Simulation summary

formula, case, functional, remark, ΔE_rxn (separated reactants → separated products) [eV]
amorphous HfO₂ with 6.7 OH per 100 Å² of surface, "reaction O-H* + HfCl4 → O-HfCl3* + HCl at a full inhibitor layer of butylphosphonic acid (bound by BuPO3H2 + OH* → PC4H10O3* + H2O; 3.3 per nm²), less one molecule per cell,, 1.19 nm² periodic slab model", optB88-vdW//r2SCAN+rVV10, not checked against measurements; one patch of a glass that a learned potential made, -1.17